formula, case, functional, remark, result
"CCCC(a) → CCC(a) + C(a) on PtSi(011) (Si termination, b < a < c)", -, RPBE//rev-vdW-DF2, not checked against measurements; the surface itself rearranges, "energy change of the surface reaction, each species adsorbed on its own 2.30 eV"
the reaction HCOO* → CO2* + H* on Mo(321), -, rev-vdW-DF2, not checked against measurements, "energy change of the surface reaction, each species adsorbed on its own -0.43 eV"
"cleavage of hydrogen from surface-bound SiH₃OCH₃, with SiH₂OCH₃ and H both staying adsorbed, on NbSi₂(10-12) terminated by silicon", -, optB88-vdW//rev-vdW-DF2, not checked against measurements; the surface itself rearranges, "energy change of the surface reaction, each species adsorbed on its own -0.68 eV"
decomposition of adsorbed CH₃C(C)NC(CH₃)NC(CH₂)CH₂ to adsorbed CH₃C(N)NC(CH₂)CH₂ and adsorbed CH₃CC on the Cu(111) surface, -, rev-vdW-DF2, not checked against measurements, "energy change of the surface reaction, each species adsorbed on its own 0.26 eV"
F-doped silicon oxide (SiOF) with 7 at.% F (amorphous Si₃₆F₈O₆₈ model), "reaction Si-O + H2O → Si-OH + H-O of one molecule with one Si-O bond, at one 1.63 Å bond picked as typical, with the attacked Si bonded to 4 O, and the leaving O to 2 Si at an angle of 130° to the bond", r²SCAN on r²SCAN+rVV10 geometries, the same calculation in r2SCAN+rVV10 missed its lab check on reaction energies; the glass is a bond-switching model, "energy change on reaction, starting from the free gas and the gas-free glass (negative when favoured) 0.45 eV"
pristine Ru(0001), "reaction Ti(NMe2)4 → C8H23N4Ti* + H* (by C-H scission; Ti(NMe2)4 = tetrakis(dimethylamido)titanium), 1.01 nm² cell", r²SCAN+rVV10, not checked against measurements, ΔE_rxn (separated reactants → adsorbed products) -4.35 eV
clean Si(001)-(2×1) apart from the reaction site, "reaction Cl* + H* → HCl(g) (recombinative desorption) at facing atoms of two dimer rows (Si-Cl and Ge-H), 2.36 nm² cell", rev-vdW-DF2//r²SCAN+rVV10, "not checked against measurements; a state with two lone dangling bonds may have a lower, spin-polarized form", "reaction energy with products at infinite separation 1.77 eV; reaction energy to the adsorbed products, before desorption 1.41 eV; E_des (product) 0.37 eV"
surface decomposition of CHCCHC* to CHCCC* + H* on the Al termination of θ-CuAl₂(001), -, RPBE//rev-vdW-DF2, not checked against measurements; the surface itself rearranges, "energy change of the surface reaction, each species adsorbed on its own 0.16 eV"